transition-state theory on rev-vdW-DF2//r2SCAN+rVV10 predicts that the reaction N-H* + MoF6 → N-MoF5* + HF on θ-phase TaN(0001) capped by one monolayer of NH in the next N positions (0.89 nm² supercell, gas pressure 10 Pa) (remark: this method missed its lab check on sticking probabilities; its electronic state is in doubt) has a log10 of the reverse rate constant in s⁻¹ at 250 °C of 1.2 and a decadic logarithm of the reaction probability per incident molecule at 250 °C of -6.9.

transition-state theory on optB88-vdW//r2SCAN+rVV10 predicts that the reaction [C4H10O3Si]H* + HfCp(NMe2)3 → [C4H10O3Si]Hf(C5H5)(NMe2)2* + HNMe2 (HfCp(NMe2)3 = (cyclopentadienyl)tris(dimethylamido)hafnium) at a full inhibitor layer of butyltrihydroxysilane (bound by Si(nBu)(OH)3 → SiC4H11O3* + ½ H2; 5.1 per nm²), less one molecule per cell, on clean Ru(0001) (1.57 nm² supercell, gas pressure 10 Pa) (remark: not checked against measurements; a product has no bond to the surface, and might desorb; an unconfirmed saddle; the reference layer relaxed to a lower form; with estimated vibrations) has a log10 of the reverse rate constant in s⁻¹ at 250 °C of 6.9.

transition-state theory on optB88-vdW//r2SCAN+rVV10 gives the reaction NH2* + ethanedithiol → C2H5S2* + NH3 (ethanedithiol = 1,2-ethanedithiol) on a-Si₃N₄ surface bearing 4.3 NH₂ groups and 4.3 NH groups per nm² (1.16 nm² supercell, gas pressure 10 Pa) (remark: r2SCAN+rVV10 missed its lab check on sticking probabilities; its edge-sharing tetrahedra may be unusually reactive; one patch of a glass that a learned potential made; the saddle covers only part of the step; the slab has a lower form) a log10 of the reverse rate constant in s⁻¹ at 250 °C of 2.4.

transition-state theory on optB88-vdW//r2SCAN+rVV10 predicts that the reaction [C4H9S]* + MoCl5 → Cl* + [C4H9S]MoCl4* at a full inhibitor layer of butanethiol (bound by BuSH → C4H9S* + ½ H2; 5.3 per nm²), less one molecule per cell, on W(110), with half a layer of O in threefold hollows (2×1) (1.70 nm² cell, gas at 10 Pa) (remark: not checked against measurements; each molecule is taken to wait as the bound ion; from a constrained structure, not a true saddle; the reference layer relaxed to a lower form; the top may be a constrained point on the way into the layer; with estimated vibrations) has a log10 of the reverse rate constant in s⁻¹ at 400 °C of 10.9.

transition-state theory on optB88-vdW//r2SCAN+rVV10 predicts that the reaction O-H* + Mo(cht)(CO)3 → O-Mo(CO)3(cht·H)* (Mo(cht)(CO)3 = tricarbonyl(cycloheptatriene)molybdenum) on TiN(111) capped by 1 ML O in the next-layer N positions, with one in three O bearing H (0.93 nm² supercell, gas pressure 10 Pa) (remark: r2SCAN+rVV10 missed its lab check on sticking probabilities; a higher saddle may lie on the way; a lower path may exist; a structure isn't fully relaxed; crowded by its periodic images) has a log10 of the reverse rate constant in s⁻¹ at 250 °C of 4.8.

transition-state theory on rev-vdW-DF2//r2SCAN+rVV10 gives the reaction Ru(EtCp)2 → C14H17Ru* + H* (by C-H scission; Ru(EtCp)2 = bis(ethylcyclopentadienyl)ruthenium) on clean Cu(100) (1.01 nm² supercell, gas pressure 10 Pa) (remark: this method missed its lab check on sticking probabilities) a log10 of the reverse rate constant in s⁻¹ at 250 °C of 4.6 and a decadic logarithm of the reaction probability per incident molecule at 250 °C of -6.3.

transition-state theory on rev-vdW-DF2//r2SCAN+rVV10 gives the reaction CoCp(CO)2 → Co(C5H5)(CO)* + CO* (CoCp(CO)2 = dicarbonyl(cyclopentadienyl)cobalt) at a full inhibitor layer of acetylacetone (enol) (bound by Hacac → C5H7O2* + ½ H2; 2.7 per nm²), less one molecule per cell, on clean Co(0001) (1.47 nm² supercell, gas pressure 10 Pa) (remark: not checked against measurements; a structure isn't fully relaxed; from a constrained structure, not a true saddle; with estimated vibrations) a log10 of the reverse rate constant in s⁻¹ at 250 °C of 11.8.

transition-state theory on HSE06-D3(BJ)//r2SCAN+rVV10 gives the reaction MoOCl4 → MoOCl3* + Cl* on amorphous HfO₂ film surface with an areal OH density of 6.7/nm² (1.19 nm² supercell, gas pressure 10 Pa) (remark: r2SCAN+rVV10 missed its lab check on sticking probabilities; a lower path may exist; a proton moves first, over the path's highest saddle; one patch of a glass that a learned potential made; other bonds change too) a log10 of the reverse rate constant in s⁻¹ at 250 °C of 6.6 and a decadic logarithm of the reaction probability per incident molecule at 250 °C of -0.8.

transition-state theory on r2SCAN+rVV10 gives the reaction Ru(tmm)(CO)3 → C7H5O3Ru* + H* (by C-H scission, and then H2O leaves to the gas; Ru(tmm)(CO)3 = tricarbonyl(trimethylenemethane)ruthenium) at a full inhibitor layer of ethanol (bound by EtOH + OH* → C2H5O* + H2O; 5.7 per nm²), less one molecule per cell, on wurtzite CoO(0001) with 5.7 bridging OH per nm² (a model of cobalt's native oxide) (1.40 nm² cell, gas at 10 Pa) (remark: not checked against measurements; from a constrained structure, not a true saddle; other bonds change too; the inhibitors move aside, over an unknown barrier; with estimated vibrations) a log10 of the reverse rate constant in s⁻¹ at 250 °C of 3.6.

transition-state theory on r2SCAN+rVV10 gives the reaction Mo(CO)2(NO)* + H2 → Mo(CO)(NO)(H2)* + CO on amorphous WO3 with 4.1 OH per nm² (a model of tungsten's native oxide), carrying the product of O-H* + Mo(MeCp)(CO)2(NO) → O-Mo(CO)2(NO)* + MeCpH (1.46 nm² supercell, gas pressure 10 Pa) (remark: not checked against measurements; an approximate top, which may be no true saddle; one patch of a glass that a learned potential made; the precursor's own reaction is doubtful) a log10 of the reverse rate constant in s⁻¹ at 250 °C of 10.9 and a decadic logarithm of the reaction probability per incident molecule at 250 °C of -13.3.

transition-state theory on r2SCAN+rVV10 gives the reaction Hf(NMe2)4 → C8H23HfN4* + H* (by C-H scission; Hf(NMe2)4 = tetrakis(dimethylamido)hafnium) at a full inhibitor layer of butanethiol (bound by BuSH → C4H9S* + H*; 3.6 per nm²) on unpassivated (111)-oriented CoSi₂ with a terminal Si-Co-Si trilayer (1.10 nm² supercell, gas pressure 10 Pa) (remark: not checked against measurements; a product has no bond to the surface, and might desorb; from a constrained structure, not a true saddle; with estimated vibrations) a log10 of the reverse rate constant in s⁻¹ at 250 °C of 7.4.

transition-state theory on optB88-vdW//r2SCAN+rVV10 gives the reaction O-H* + HfCl4 → O-HfCl3* + HCl at a full inhibitor layer of (dimethylamino)trimethylsilane (bound by SiMe3(NMe2) + H* → SiC3H9* + C2H7N; 2.5 per nm²) on low-cristobalite SiO₂(101) carrying 4.9 single (non-geminal) silanols per nm² (1.63 nm² supercell, gas pressure 10 Pa) (remark: not checked against measurements; from a constrained structure, not a true saddle; the true top may be higher; with estimated vibrations) a log10 of the reverse rate constant in s⁻¹ at 250 °C of 12.1.

transition-state theory on r2SCAN+rVV10 gives the reaction O-H* + SiMe3(NMe2) → O-SiMe3* + HNMe2 (SiMe3(NMe2) = (dimethylamino)trimethylsilane) on amorphous Al₂O₃ film surface with an areal OH density of 7.2/nm² (1.11 nm² supercell, gas pressure 10 Pa) (remark: this method missed its lab check on sticking probabilities; one patch of a glass that a learned potential made; the saddle may be that of another motion; the slab has a lower form) a log10 of the reverse rate constant in s⁻¹ at 250 °C of -2.8.

transition-state theory on optB88-vdW//r2SCAN+rVV10 predicts that the reaction MoO2Cl2 → MoO2Cl2* (between the inhibitors) at a full inhibitor layer of hexanethiol (bound by HexSH → C6H13S* + ½ H2; 5.9 per nm²) on clean Mo(110) (1.54 nm² supercell, gas pressure 10 Pa) (remark: not checked against measurements; from a constrained structure, not a true saddle; other bonds change too; the inhibitors move aside, over an unknown barrier; the top may be a constrained point on the way into the layer; with estimated vibrations) has a log10 of the reverse rate constant in s⁻¹ at 400 °C of -14.4.

transition-state theory on r2SCAN+rVV10 predicts that the reaction Hf(MeCp)2Me2 → C14H19Hf* + H* (by C-H scission; Hf(MeCp)2Me2 = dimethylbis(methylcyclopentadienyl)hafnium) on bare TiSi₂(001) in the C54 phase (1.57 nm² supercell, gas pressure 10 Pa) (remark: this method missed its lab check on sticking probabilities; other bonds change too; the slab has a lower form) has a log10 of the reverse rate constant in s⁻¹ at 250 °C of 12.5.

transition-state theory on HSE06-D3(BJ)//r2SCAN+rVV10 gives the reaction O-H* + RuO4 → O-RuO3(OH)* on rutile SnO₂(110) with 4.7 nm⁻² terminal OH and 4.7 nm⁻² bridging OH (1.29 nm² supercell, gas pressure 10 Pa) (remark: r2SCAN+rVV10 missed its lab check on sticking probabilities; includes a surface proton's move; sensitive to the slab's thickness; the product is barely a minimum) a log10 of the reverse rate constant in s⁻¹ at 250 °C of 12.8.

transition-state theory on ωB97M-V//r2SCAN+rVV10 gives the reaction MoO(OH)(acac)2* + H2 → MoHO(OH)(acac)* + Hacac on AlN(0001), with NH2 on three in four of the top Al atoms and NH3 on the rest, carrying the product of N-H* + MoO2(acac)2 → N-MoO(OH)(acac)2* (1.00 nm² supercell, gas pressure 10 Pa) (remark: not checked against measurements; an unconfirmed saddle; the polar slab has an unscreened field; the precursor's own reaction is doubtful; the saddle covers only part of the step; with estimated vibrations) a log10 of the reverse rate constant in s⁻¹ at 250 °C of 3.0.

transition-state theory on ωB97M-V//r2SCAN+rVV10 gives the reaction O-H* + MoF6 → O-MoF5* + HF (with that O pulled off the surface in the product's settled form) on amorphous InGaZnO₄ film surface with an areal OH density of 6.9/nm² (1.16 nm² supercell, gas pressure 10 Pa) (remark: r2SCAN+rVV10 missed its lab check on sticking probabilities; a lower, reacted state exists; one patch of a glass that a learned potential made; other bonds change too; the slab has a lower form; with estimated vibrations) a log10 of the reverse rate constant in s⁻¹ at 250 °C of 7.8 and a decadic logarithm of the reaction probability per incident molecule at 250 °C of 0.0.

transition-state theory on r2SCAN+rVV10 predicts that the reaction Ru(EtCp)2 → C14H17Ru* + H* (by C-H scission; Ru(EtCp)2 = bis(ethylcyclopentadienyl)ruthenium) at a full inhibitor layer of bis(dimethylamino)dimethylsilane (bound by SiMe2(NMe2)2 + H* → SiC4H12N* + C2H7N; 2.0 per nm²), less one molecule per cell, on amorphous MoO3 with 4.1 OH per nm² (a model of molybdenum's native oxide) (1.46 nm² cell, gas at 10 Pa) (remark: not checked against measurements; from a constrained structure, not a true saddle; one patch of a glass that a learned potential made; with estimated vibrations) has a log10 of the reverse rate constant in s⁻¹ at 250 °C of 4.7.

transition-state theory on rev-vdW-DF2//r2SCAN+rVV10 gives the reaction [C6H5N]H* + Hf(NMe2)4 → [C6H5N]Hf(NMe2)3* + HNMe2 (Hf(NMe2)4 = tetrakis(dimethylamido)hafnium) at a full inhibitor layer of aniline (bound by aniline → C6H6N* + ½ H2; 3.4 per nm²) on W-terminated WC(0001), bare (0.88 nm² supercell, gas pressure 10 Pa) (remark: not checked against measurements; the layer has a lower form; with estimated vibrations) a log10 of the reverse rate constant in s⁻¹ at 250 °C of 4.3, an Arrhenius activation energy for desorption of the gaseous product at 250 °C of 0.88 eV, a base-10 logarithm of the product desorption rate constant in s⁻¹ at 250 °C of 10.0 and a decadic logarithm of the reaction probability per incident molecule at 250 °C of -5.2.

transition-state theory on rev-vdW-DF2//r2SCAN+rVV10 gives the reaction CoCp2 → C10H9Co* + H* (by C-H scission, and then H2O leaves to the gas, taking the surface's OH with it; CoCp2 = bis(cyclopentadienyl)cobalt) on disordered RuO₂ on Ru(0001) with an OH density of 3.8 nm⁻² (ruthenium native-oxide model) (1.57 nm² supercell, gas pressure 10 Pa) (remark: this method missed its lab check on sticking probabilities; its electronic state is in doubt; one patch of a glass that a learned potential made) a log10 of the reverse rate constant in s⁻¹ at 250 °C of 10.4 and a decadic logarithm of the reaction probability per incident molecule at 250 °C of -0.1.

transition-state theory on rev-vdW-DF2//r2SCAN+rVV10 gives the reaction O-H* + MoOCl4 → O-MoOCl3* + HCl on Si₀.₅Ge₀.₅(100) whose mixed Si-Ge dimers bear OH on Si and H on Ge, on alternating sides of the row (1.22 nm² supercell, gas pressure 10 Pa) (remark: this method missed its lab check on sticking probabilities; one random arrangement of the alloy) a log10 of the reverse rate constant in s⁻¹ at 250 °C of 10.5 and a decadic logarithm of the reaction probability per incident molecule at 250 °C of 0.0.